Compound; Space group; System; Theory; Remark; Result
monoclinic Al7BN8; Cm; Sr_{B}, ordered alloy; r2SCAN with HSE06 band edges + a polaron self-interaction correction; this method missed its lab check on levels; "zero phonon line (electron capture at charge 0) 4.00 eV; relaxation energy (electron capture at charge 0) 0.73 eV; mean phonon energy (electron capture at charge 0) 81 meV; lower bound on the Huang Rhys factor (electron capture at charge 0) 9.0; classical barrier to nonradiative capture (electron capture at charge 0) 3.67 eV; emission width at 300 K (electron capture at charge 0) 0.60 eV"
amorphous HfO2 with 6.7 OH per nm²; -; "Cl atom (in Cl4Ta; bonded to Ta, and to Hf of the surface) of the adsorbed product of the step O-H* + TaCl5 → O-TaCl4* + HCl, coverage 0.84 per nm²"; r2SCAN ΔSCF on r2SCAN+rVV10 geometries; "its lab check passed, but had no case like this; one small patch, and a learned potential made the glass; the product may have lower forms"; core-level Cl 2p3/2 binding energy (from the vacuum level of the adsorbate-free surface, calibrated to one measured line) 203.35 eV
bare Ru(0001); -; C atom (bonded to 3 H and C, and to Ru of the surface) of intact adsorbed W(NtBu)2(NMe2)2, coverage 0.63 per nm²; PBEsol ΔSCF on r2SCAN+rVV10 geometries; "not checked against measurements; partly dissociated, with a bond stretched by over 18%; at best metastable, as a reacted form is lower"; core-level C 1s binding-energy shift (relative to C bonded to 3 H and C in gaseous W(NtBu)2(NMe2)2, after adding the adsorbate-free surface's work function) -0.40 eV
the reaction NH3* → NH2* + H* on Mo(110) precovered with 2.3 acac per nm²; -; 1.75 nm² cell, acac: acetylacetonate; rev-vdW-DF2; "this method missed its lab check on clean surfaces' barriers; the layer rearranges into a lower form than its reference; the layer has a lower arrangement that the search missed"; reverse activation barrier from the separately adsorbed products 1.49 eV
Cd–Se oxidation by Br2(aq) in CdSe modeled as the Cd(OH)(H2O)2-SeH cluster; -; 3 additional explicit water molecules, 1 M etchant, stepwise oxidation; ωB97M-V/SMD//B3LYP-D4; "this method missed its lab check; includes the metal's uptake of water; the metal may hold too few waters"; "electronic energy of the reactant complex relative to the separated reactants -74.3 kJ/mol; electronic energy of the second intermediate relative to the separated reactants (with the bond whole and no new group other than water on the metal after the oxidant has split) -165.2 kJ/mol; electronic energy of the third intermediate relative to the separated reactants (with the bond whole and no new group other than water on the metal after the oxidant has split) -176.2 kJ/mol; electronic energy of the fourth transition state relative to the separated reactants (Cd-Br forms) -174.9 kJ/mol; electronic energy of the fourth intermediate relative to the separated reactants (with the bond whole and a new group other than water on the metal after the oxidant has split) -193.3 kJ/mol; electronic energy of the product complex relative to the separated reactants -248.8 kJ/mol"
F on O's site in amorphous In-Ga-Zn oxide (In:Ga:Zn = 10:1:1); -; at an O site originally bonded to Ga at 1.86 Å, Ga at 1.87 Å, Zn at 1.97 Å, Fermi level at the conduction band minimum, against ½F2 and ½O2; HISS; "a learned potential made the glass; not checked against measurements; one site in one model; includes a lasting rearrangement of the glass"; formation energy (charge +1) -1.62 eV
polar o-phase (Pca21) Hf0.5Zr0.5O2 containing uncompensated O vacancies at a site concentration of 3.12%; -; in-plane lattice fixed to the polar phase's (111) plane at 0% biaxial strain, most stable orientation of this phase, one Hf16Zr16O62 special quasirandom structure; r2SCAN+rVV10; -; "volume per cation site 33.37 Å³; mean in-plane stress (positive if tensile) 0.1 GPa"
a-SiO2 surface at a coverage of 4.1 OH/nm²; -; "band of the bend of OH bonded to Hf (mixed with the torsion of OH bonded to Si; one mode per cell) at the reacting site before the step O-H* + O-Hf(OH)3* → (O)2Hf(OH)2* + H2O (earlier: HfCl4 binds at O-H and loses Cl as HCl, then H2O replaces the grafted group's Cl with OH, releasing HCl (three times)), cell area 1.5 nm²"; r2SCAN+rVV10; "such values missed their lab check in r2SCAN+rVV10; one small patch, and a learned potential made the glass; less sure, as it couples to atoms that were held"; "harmonic wavenumber 644 cm-1; harmonic wavenumber with D in place of H 481 cm-1"